Simulation summary

## amorphous In-Ga oxide (In:Ga = 1:1), O atom (bonded to 2 In and 1 Ga at 1.97 to 2.06 Å), defect-free, quenched sample 5
HSE06 on r²SCAN geometries results
remark: such values missed their lab check; a learned potential made the glass
¹⁷O quadrupole coupling C_Q (eQV_zz/h): 4.33 MHz

## a-InGaZnO (In:Ga:Zn = 5:1:6), O atom (bonded to 2 In and 1 Zn; 2.95 Å from the defect) at interstitial H (charge +1; as a hydroxyl; nearest metals Zn at 2.5 Å, Zn at 2.5 Å, Zn at 2.5 Å, Zn at 2.6 Å and Zn at 2.8 Å)
LAK on r²SCAN geometries results
remark: such values missed their lab check; a learned potential made the glass; includes a lasting rearrangement of the glass; the sign means little, as η is near 1
¹⁷O quadrupole coupling C_Q (eQV_zz/h): -4.28 MHz

## a-InZnO (In:Zn = 1:1), O atom (bonded to 1 In and 3 Zn at 1.97 to 2.23 Å), sample 5, generated by quenching, no defect introduced
HSE06 on r²SCAN geometries results
remark: such values missed their lab check; a learned potential made the glass
¹⁷O quadrupole coupling C_Q (eQV_zz/h): -1.87 MHz

## amorphous In-Zn oxide (In:Zn = 1:5), O atom (bonded to 4 Zn; 2.94 Å from the defect) at an O vacancy holding two H (charge +2; as one H on metal and a hydroxyl; the missing O was bonded to 2 In and 2 Zn; nearest metals Zn at 1.9 Å, Zn at 1.9 Å, In at 2.6 Å, In at 2.9 Å and Zn at 3.3 Å)
r2SCAN meta-GGA results
remark: such values missed their lab check; a learned potential made the glass
¹⁷O quadrupole coupling C_Q (eQV_zz/h): -2.32 MHz
asymmetry parameter of the nuclear quadrupole interaction: 0.49

## a-InGaZnO (In:Ga:Zn = 1:4:1), O atom (bonded to 2 Ga and 1 Zn; 2.78 Å from the defect) at an O vacancy (charge +2; the missing O was bonded to 3 Ga; nearest metals Ga at 2.4 Å, Ga at 2.7 Å, Ga at 2.9 Å, Ga at 3.3 Å and Ga at 3.5 Å)
HSE06 on r²SCAN geometries results
remark: such values missed their lab check; a learned potential made the glass; the sign means little, as η is near 1
¹⁷O quadrupole coupling C_Q (eQV_zz/h): 4.30 MHz

## a-InGaZnO (In:Ga:Zn = 4:1:1), O atom (bonded to 3 In; 2.78 Å from the defect) at an O vacancy holding two H (charge +2; as one H on metal and a hydroxyl; the missing O was bonded to 4 In; nearest metals In at 2.1 Å, In at 2.3 Å, In at 2.5 Å, In at 2.6 Å and Ga at 3.3 Å)
HSE06 on r²SCAN geometries results
remark: such values missed their lab check; a learned potential made the glass
¹⁷O quadrupole coupling C_Q (eQV_zz/h): 5.76 MHz

## glassy Ga$_{2}$O$_{3}$, O atom (of a hydroxyl; neighbours Ga at 1.87 Å (which has 4 O), Ga at 1.98 Å (5 O); H at 0.983 Å; 0.98 Å from the defect) at interstitial H (charge +1; as a hydroxyl; nearest metals Ga at 2.4 Å, Ga at 2.5 Å, Ga at 2.8 Å, Ga at 3.0 Å and Ga at 3.1 Å)
LAK on r²SCAN geometries results
remark: such values missed their lab check; a learned potential made the glass; includes a lasting rearrangement of the glass
¹⁷O quadrupole coupling C_Q (eQV_zz/h): 6.32 MHz
asymmetry parameter of the nuclear quadrupole interaction: 0.84

## amorphous In-Ga-Zn oxide (In:Ga:Zn = 1:1:2), O atom (bonded to 1 In, 1 Ga and 1 Zn; 2.51 Å from the defect) at an O vacancy holding one H (charge -1; as H on metal; the missing O was bonded to 1 In, 1 Ga and 1 Zn; nearest metals Ga at 1.7 Å, In at 2.2 Å, Zn at 2.4 Å, Zn at 3.1 Å and Zn at 3.2 Å)
r2SCAN meta-GGA results
remark: such values missed their lab check; a learned potential made the glass; it may ionize in a larger cell; metals trap two of the electrons, and in HSE06 such forms are almost never as stable as charge +1
¹⁷O quadrupole coupling C_Q (eQV_zz/h): 5.15 MHz
asymmetry parameter of the nuclear quadrupole interaction: 0.24

## amorphous In2O3, O atom (bonded to 3 In; 2.75 Å from the defect) (the lower in coupling of 2 such) at interstitial H (charge -1; as H on metal; nearest metals In at 2.1 Å, In at 2.2 Å, In at 2.4 Å, In at 2.5 Å and In at 3.2 Å)
HSE06 on r²SCAN geometries results
remark: such values missed their lab check; a learned potential made the glass; usually not the lowest form at this charge; includes a lasting rearrangement of the glass
¹⁷O quadrupole coupling C_Q (eQV_zz/h): 5.55 MHz

## a-InGaZnO (In:Ga:Zn = 3:1:1), O atom (bonded to 3 In and 1 Zn; 3.63 Å from the defect) at an O vacancy holding one H (charge -1; as H on metal; the missing O was bonded to 2 In and 2 Zn; nearest metals Zn at 1.8 Å, Zn at 1.9 Å, In at 2.1 Å, In at 2.6 Å and Zn at 3.7 Å)
HSE06 on r²SCAN geometries results
remark: such values missed their lab check; a learned potential made the glass; it may ionize in a larger cell; metals trap two of the electrons, and in HSE06 such forms are almost never as stable as charge +1
¹⁷O quadrupole coupling C_Q (eQV_zz/h): 1.50 MHz

## a-InGaO (In:Ga = 2:1), O atom (bonded to 2 In and 1 Ga; 3.21 Å from the defect) at an O vacancy (charge +2; the missing O was bonded to 1 In and 2 Ga; nearest metals Ga at 2.1 Å, In at 2.2 Å, Ga at 2.6 Å, Ga at 2.8 Å and In at 3.6 Å)
HSE06 on r²SCAN geometries results
remark: such values missed their lab check; a learned potential made the glass; includes a lasting rearrangement of the glass; the sign means little, as η is near 1
¹⁷O quadrupole coupling C_Q (eQV_zz/h): -5.20 MHz

## a-InGaO (In:Ga = 1:2), O atom (bonded to 2 In and 1 Ga; to 2 In and 2 Ga without the defect; 2.24 Å from the defect) at an O vacancy (charge +2; the missing O was bonded to 2 In and 2 Ga; nearest metals Ga at 2.3 Å, In at 2.4 Å, Ga at 2.4 Å, In at 2.4 Å and Ga at 3.3 Å)
LAK on r²SCAN geometries results
remark: such values missed their lab check; a learned potential made the glass
¹⁷O quadrupole coupling C_Q (eQV_zz/h): 4.16 MHz

## amorphous In-Ga-Zn oxide (In:Ga:Zn = 1:3:6), O atom (bonded to 1 Ga and 3 Zn; 2.76 Å from the defect) at an O vacancy holding one H (charge -1; as H on metal; the missing O was bonded to 1 In, 1 Ga and 2 Zn; nearest metals Zn at 1.6 Å, Zn at 1.8 Å, Ga at 2.2 Å, In at 2.3 Å and Zn at 2.6 Å)
r2SCAN meta-GGA results
remark: such values missed their lab check; a learned potential made the glass; it may ionize in a larger cell; metals trap two of the electrons, and in HSE06 such forms are almost never as stable as charge +1
¹⁷O quadrupole coupling C_Q (eQV_zz/h): -3.19 MHz
asymmetry parameter of the nuclear quadrupole interaction: 0.39

## amorphous Ga-Zn oxide (Ga:Zn = 2:1), O atom (bonded to 2 Ga and 1 Zn; 3.12 Å from the defect) at an O vacancy with one H 2.8 Å away (charge -1; as H on metal; the missing O was bonded to 2 Ga and 1 Zn; the metals nearest to the vacant site are Ga at 1.5 Å, Ga at 1.5 Å, Zn at 2.6 Å, Ga at 3.5 Å and Zn at 3.5 Å)
r2SCAN meta-GGA results
remark: such values missed their lab check; a learned potential made the glass; metals trap two of the electrons
¹⁷O quadrupole coupling C_Q (eQV_zz/h): 6.69 MHz
asymmetry parameter of the nuclear quadrupole interaction: 0.25

## a-InZnO (In:Zn = 2:1), O atom (bonded to 3 In and 1 Zn at 2.07 to 2.18 Å), sample 3, generated by quenching, no defect introduced
HSE06 on r²SCAN geometries results
remark: such values missed their lab check; a learned potential made the glass
¹⁷O quadrupole coupling C_Q (eQV_zz/h): 3.01 MHz

## a-GaZnO (Ga:Zn = 1:5), O atom (neighbours Ga at 1.81 Å (which has 3 O), Zn at 1.93 Å (4 O), Zn at 1.98 Å (4 O); 2.87 Å from the defect) at an O vacancy holding one H (charge +1; as H on metal; the missing O was bonded to 1 Ga and 3 Zn; nearest metals Zn at 1.9 Å, Ga at 2.0 Å, Zn at 2.0 Å, Zn at 2.4 Å and Zn at 3.1 Å)
HSE06 on r²SCAN geometries results
remark: such values missed their lab check; a learned potential made the glass
¹⁷O quadrupole coupling C_Q (eQV_zz/h): 5.31 MHz
asymmetry parameter of the nuclear quadrupole interaction: 0.10